Formula & Symmetry & System & experimental value & Method & Remark & Result \\
\hline
GaN & #194 & - & GaN (wurtzite, P63mc): electronic permittivity = 5.35 (high-frequency) & LDA & - & average electronic part of the relative permittivity 8.572 \\
MoMnBa2Se6 & #87 & - & - & LDA & not the ground state; doubtful: the average over energy may be far from the value at the Fermi level itself, and can even change the other way & average DOS within approximately ±0.2 eV of the Fermi level 0.483 states/eV per atom \\
SnGe5Se2Te4 & Cm & - & - & GGA-PBE & - & unit-cell parameter a 14.08 angstrom; b 4.183 angstrom; unit-cell parameter c 12.09 angstrom; density 5.814 g/cm^3; mean NN distance 2.767 angstrom; β angle of the conventional unit cell 112.6 deg \\
Sc3GaO6 & #146 & - & - & GGA-PBEsol & - & electron band mass 1.76 m_e \\
Pb2STe & #166 & - & - & GGA-PBE & doubtful: it includes the strain energy of another functional's geometry & E_f -0.4 eV/atom \\
InTe & - & 2D sheet & - & PW91 & - & conduction band minimum below the vacuum level 4.1 eV \\
AlInCdO4 & #74 & - & - & GGA-PBE & doubtful & hole conductivity effective mass (directional harmonic mean) 1.442 m_e \\
MnVO4 & Cmcm & - & - & LDA & - & computed band gap 0.0 eV \\
Ni3Co3Fe2 & #115 & +1% (001) biaxial strain & - & LDA & doubtful & average DOS within approximately ±0.2 eV of the Fermi level 0.824 states/eV per atom \\
Si8C7Ge & P3m1 & - & - & GGA-PBE & - & average DOS within approximately ±0.4 eV of the Fermi level 0.108 states/eV per atom \\
α-Si3N4 & - & +0.8% (0001) biaxial strain & Si3N4 (amorphous): electron mass = 0.5 m_e (film, approximate value) & GFN1-xTB (tight binding) & - & electron band mass 0.86 m_e \\
MoWN2 & #156 & - & - & revTPSS & - & average DOS within approximately ±0.2 eV of the Fermi level 0.338 states/eV per atom \\
GeSi3C & #8 & +3% (001) biaxial strain & - & GGA-PBEsol & - & average volume per atom 17 A^3/atom \\
ZrHfCl8 & #3 & (100) biaxial strain, ε∥ = +2%, ε⊥ = 0 & - & PBE+D3(BJ) & - & E(ε) − E(0) 0.260 meV/atom; average in-plane stress (tensile positive) 0.416 GPa \\
Al2Ga4PAs5 & #156 & - & - & GGA-PBEsol & - & unit-cell parameter a 3.970 angstrom; unit-cell parameter c 19.64 angstrom; density 4.576 g/cm^3; mean NN distance 2.427 angstrom \\
FeB-type MnB & - & +4.5% (001) biaxial strain & unstrained MnB (Pnma): saturation moment per atom = 0.96 μB (0 K) & GGA-PBEsol & - & magnetic moment per atom 0.9 μB per atom \\